monoclinic HfO2 (P21/c, no. 14), gold interstitial, net spin 1 μB at charge 0 and 0 μB at charge -1 | DD-r²SCAN (remark: one charge is never the lowest (negative U); one vibration describes it poorly; such barriers missed their lab check, and real ones can be far lower) | classical electron capture barrier at charge 0 from the configuration coordinate diagram 1.06 eV | electron capture barrier from Marcus theory (initial charge state 0) 0.21 eV